Calculated properties

* cubic AgCuSn(110) surface (F-43m, cubic), 10.7 Å film: GGA-PBEsol work function 4.55 eV
* tetragonal C2CaRu2(100) surface (I4/mmm, tetragonal), 5.7 Å film: r²SCAN+SOC (remark: doubtful) work function 4.39 eV
* lacunar spinel GeSe8V4(001) surface (F-43m, cubic), 15.1 Å film: GGA-PBEsol work function 4.80 eV
* trigonal AgBi2Pt(10-10) surface (P-3m1, trigonal), 11.5 Å film: BLYP work function 3.82 eV
* monoclinic AuGa3Hf3(001) surface (C2/m, monoclinic), 12.5 Å film: GGA-PBEsol work function 4.19 eV
* TaW4Mo4, (100) film, about 10 Å thick (on the ordered crystal's own axes), with Nb for the outermost Mo: r²SCAN work function 4.03 eV
* tetragonal Ru4Ti5W(101) surface (P4/mmm, tetragonal), 9.0 Å film: r²SCAN+SOC work function 3.66 eV
* tetragonal FeNi(101) surface (I4_1/amd, tetragonal), 12.5 Å film: HSE work function 3.97 eV
* VNi2Ge, (010) film, about 8 Å thick (on the ordered crystal's own axes): SOGGA work function 4.58 eV
* orthorhombic CaLa2Zn(001) surface (Immm, orthorhombic), 6.1 Å film: GGA-PBEsol work function 2.71 eV
* rhombohedral BaCu2Ni(11-20) surface (R3m, rhombohedral), 8.3 Å film: HSE work function 2.61 eV
* tetragonal AlCo2Zr2(100) surface (P4/mbm, tetragonal), 13.7 Å film: r²SCAN work function 3.51 eV
* tetragonal Al3Co(100) surface (P4_2/mnm, tetragonal), 12.4 Å film: DFT-LDA work function 4.44 eV
* HfPdNiAl (P63mc), (11-20) surface, 10.4 Å film: GGA-PBEsol work function 4.49 eV
* ZrAg2 (I4/mmm), (100) surface, 8.8 Å film: r²SCAN+SOC work function 3.93 eV
* CrRaS2, (001)-oriented slab, about 9 Å thick (on the ordered crystal's own axes), with O for the outermost S: HSE work function 1.37 eV